rev-vdW-DF2 predicts that NO/PtSi(011), Si-terminated (axes b < a < c) (1.58 nm² cell) has a work function Φ at 0.6 nm⁻² of 5.31 eV, an average Bader charge per adsorbate at a coverage of 0.6 nm⁻² of -1.70 e, a work function Φ at 2.5 nm⁻² of 5.87 eV, an average Bader charge per adsorbate at a coverage of 2.5 nm⁻² of -1.73 e, a work function Φ at 3.8 nm⁻² of 6.18 eV and an average Bader charge per adsorbate at a coverage of 3.8 nm⁻² of -1.70 e. rev-vdW-DF2 gives I adatom layer on RhAl(110) terminated by both Al and Rh atoms (1.01 nm² cell) (remark: at best metastable in rev-vdW-DF2) a work function Φ at 8.9 nm⁻² of 5.31 eV and an average Bader charge per adsorbate at a coverage of 8.9 nm⁻² of -0.26 e. PBEsol on rescaled r2SCAN geometries gives a free-standing 1.84 nm thick (111) film of CoSi2 (space group Fm-3m) (18 atomic layers, both faces Si-terminated and cut 0.77 Å above the next Co layer, with 8.2 H atoms/nm² adsorbed in an ordered layer on the top face) (remark: this method missed its lab check on elements' work functions) a work function Φ averaged over both faces of 4.71 eV. DFT-r2SCAN predicts that a free-standing 0.95 nm diameter [110] nanowire of PtAl (space group P2_13) (34 atoms per repeat, as Al17Pt17) (remark: this method missed its lab check on elements' work functions; partly reconstructed from the ideal cut) has a work function Φ of 4.46 eV.